Simulation summary

Formula & Space group & System & Theory & Remark & Result & experiment \\
\hline
F₂Sr(140) slab & Amm2, #38 & - & r²SCAN & - & γ_surf 0.7 J m-2 & F2Sr (fluorite, Fm-3m): surface energy = 0.356 J/m² (controlled cleavage) \\
CoIn₂Tb & Pmma, #51 & double counting: fixed, bands: pbesol, kelvin: 600 & PBEsol+DMFT at 600 K with a fixed double counting, paramagnetic & 4f levels left out; 4f moments left out & paramagnetic DMFT band gap 0.0 eV; DMFT quasiparticle mass enhancement m*/m_b 2.22; Sommerfeld coefficient γ per formula unit from DMFT 33.1 mJ/(mol K²); maximum single-axis long-lived local moment of the paramagnetic phase from DMFT 0.92 Bohr magnetons; largest instantaneous local magnetic moment along one axis from DMFT 1.64 Bohr magnetons & - \\
N₆SnW₂Zr & P1, #1 & - & r2SCAN+rVV10 & - & ΔH_f -0.6 eV/atom & - \\
MnO₂Rb & I4̄2d, #122 & - & r2SCAN+U & - & mean atomic volume 17 Å³/atom & - \\
Ni₂Si₂YZr & P6̄m2, #187 & - & phonons alone in r2SCAN, at 300 K & - & electronic mean free path ℓ at room temperature calculated with r²SCAN 7.8 nm & - \\
AlO₅W & C222₁, #20 & - & HSE06+D3 & - & largest site-resolved magnetic moment 0.55 Bohr magnetons; magnetization 0.00 T; magnetic energy difference ΔE = E_other − E_FM (lowest-energy other order) -7 meV per magnetic atom & - \\
CsRb₅Te₃ & P3m1, #156 & - & HSEsol & - & ΔH_f -1.1 eV/atom & - \\
Co₃P₃V & Cmc2₁, #36 & spin polarization neglected & r2SCAN+rVV10 & - & density ρ 6.41 g cm⁻³; atomization energy per atom 4.90 eV/atom; DOS at E_F 0.528 per eV per atom & - \\
Ga₂GeNi₃ & P6/mmm, #191 & - & r²SCAN & - & mean atomic volume 14 Å³/atom & - \\
CoCs₂NiO₄ & P1̄, #2 & - & r2SCAN+U & - & ΔH_f -1.3 eV/atom & - \\
S₆Si₂Zr & P2₁/c, #14 & - & r2SCAN+rVV10 & - & density ρ 2.72 g cm⁻³; decomposition energy ΔE_d (compound minus competing phases) 12 meV per atom; atomization energy per atom 4.87 eV/atom & - \\
O₄PdRu₂ & P1̄, #2 & - & r²SCAN & - & density ρ 7.49 g cm⁻³; decomposition energy ΔE_d (compound minus competing phases) 296 meV per atom; atomization energy per atom 4.73 eV/atom; DOS at E_F 0.37 per eV per atom & - \\
CoFPZn & Cmc2₁, #36 & - & r2SCAN+rVV10 & - & mean atomic volume 12 Å³/atom & - \\
Ti3SiO6 & P4/nmm & - & r2SCAN+U & - & density ρ 3.11 g cm⁻³; decomposition energy ΔE_d (compound minus competing phases) 234 meV per atom & - \\
As₄CdIn₄Te & I4̄, #82 & - & r2SCAN+rVV10 & - & ΔH_f -0.3 eV/atom & - \\
Bi₂Ge₂S₅ & Pc, #7 & - & r2SCAN+rVV10 & - & net magnetic moment μ 0.0 μB/atom & - \\